PBEsol run on CsRbI2Se6 [Pm, no. 6] finished: heat of formation = -0.5 eV per atom
rev-vdW-DF2 run on BaCu2TiS3Se [P1] (remark: doubtful: it includes the strain energy of another functional's geometry) finished: heat of formation = -1.2 eV per atom
optB88-vdW run on AlInBP3 [Pmn21, no. 31] (remark: doubtful: it includes the strain energy of another functional's geometry) finished: heat of formation = -0.3 eV per atom
PET-OMAD-S (machine-learned potential) run on YGa4AlN6 [P3m1] finished: heat of formation = -0.8 eV per atom